{"compound": "ScPtGe", "space_group": "Pnma", "method": "r²SCAN", "computed E_g [eV]": 0.0}